Computed values

La3Th (I4/mcm, No. 140) was studied in r2SCAN+rVV10, where its calculated band-gap energy equals 0.00 eV.